Simulation summary

According to DFT (PBEsol), a single Bi adatom on monolayer WS2 (unreacted with the surface) (remark: the same calculation in r2SCAN+rVV10 missed its lab check) has an Eb = E_slab + E_atom − E_slab+atom of 0.23 eV.
At the r2SCAN+rVV10//rev-vdW-DF2 level, the reaction Ru(EtCp)(dmpd)* → Ru(dmpd)* + (EtCp)* on Ru(10-15) precovered with 5.9 NH per nm² (1.69 nm² cell, dmpd: 2,4-dimethylpentadienyl) (remark: the same calculation in rev-vdW-DF2 missed its lab check on clean surfaces' barriers; the layer rearranges into a higher form than its reference, and a lower one may exist; the barrier may be far too high, as the path may not begin at the reactant's lowest pose; the saddle has no imaginary mode on a rigid slab; the search may have missed a lower arrangement of the layer) shows an activation energy from the adsorbed reactant of 0.41 eV.
According to hybrid DFT (HSE06), an Al-on-Cd substitution in zinc-blende CdTe (F-43m) (remark: this method missed its lab check) has a max. stable charge state q of 1 e and a lowest value of q among the stable charge states of 0.00 e.
According to r2SCAN+rVV10, Si2H6 adsorbed on Si(111), with one CH3 on each top Si atom (coverage 0.87 per nm², intact) (remark: not checked against measurements) has an energy of adsorption, negative when adsorption is favorable of -0.23 eV.